SevenNet-0 (machine-learned potential) gives orthorhombic KY2F7 (potassium yttrium fluoride) (No. 65) a ΔEf of -3.85 eV atom⁻¹.
DFT (LDA) predicts that tetragonal scheelite LuNbO4 has a conduction-band effective mass of 2.02 m_0.
DFT-HSE06 predicts that rhombohedral SrAg4Sb2 (strontium silver antimonide) (No. 166) has a ΔEf of -0.39 eV atom⁻¹.
DFT-HSE06 predicts that tetragonal AgLaOSe (No. 129) has a computed min. direct gap of 2.163 eV, a harmonic average of the effective mass of holes over crystal directions of 0.523 m_0, a polycrystalline shear modulus in the Voigt-Reuss-Hill approximation of 36.23 GPa, a VRH-averaged elastic modulus E of 92.97 GPa, an elastic stiffness c11 of 143.2 GPa and an elastic stiffness c12 of 51.02 GPa.
DFT-r2SCAN gives monoclinic PbSe3TeZn3 (No. 6) an average volume per atom of 27.0 Å3/atom.
DFT-HSE06 gives monoclinic Ag2AuGaF6 (silver gold gallium fluoride) (No. 12) (remark: without LO-TO splitting) a highest Γ-point phonon frequency of 563 cm⁻¹.
HSE03 gives Rb3AgI2 (Immm) (remark: doubtful) a conduction-band effective mass of 0.66 m_0.
DFT-HSE06 gives Mo3TiV2C6 (P3m1) an average DOS within approximately ±0.4 eV of the Fermi level of 0.413 states/eV per atom.
rVV10 predicts that orthorhombic GaCl (gallium chloride) (No. 63) (remark: doubtful) has a lattice constant b of 11.39 Å.
r²SCAN+SOC predicts that trigonal AsGaIn5P5 (No. 156) has an average volume per atom of 25.3 Å3/atom.
WC gives tetragonal BaPtSnGe2 (barium platinum tin germanide) (No. 107) (remark: doubtful: it includes the strain energy of another functional's geometry) a ΔEf of -0.71 eV atom⁻¹.
DFT-HSE06 gives tetragonal ScRhPtIn intermetallic (No. 119) (remark: doubtful: it includes the strain energy of another functional's geometry) a ΔEf of -1.11 eV atom⁻¹.